Compound; Symmetry; Case; Functional; Specific surface energy [J/m²]
(11-21)-oriented InLaNi surface; P-62m; non-spin-polarized; r2SCAN; 0.97
La2NS; R-3m; (10-17) surface; r2SCAN; 0.90
BaNiSn3; I4mm; (001) surface, no spin; r²SCAN+rVV10; 0.93
(010)-oriented AlNaS5Zn3 surface; Pmn21; -; r²SCAN+rVV10; 0.40
(111)-oriented L12 Pt3Sn surface; -; -; r2SCAN; 1.37
(111)-oriented AsNi3 surface; Pm-3m; non-spin-polarized; PBE; 1.14
SrLa2Au3Si3; P-6m2; (0001) surface; PBE; 0.89
CaMo6S8; R-3; (11-20) surface; r2SCAN; 0.52